First-principles data

We ran BEEF-vdW on TaAl2NaO6 in R-3 (remark: doubtful) and found that its electron effective mass is 1.99 m_e.